Ti4CrPd3(110) surface (space group P4/mmm), 4.1 Å film by GGA-PBEsol => density of states within about 0.2 eV of the Fermi energy 1.489 states/eV per atom, near-EF spin polarization 10.70 %, maximum spin magnetic moment on a single atom 0.517 Bohr magnetons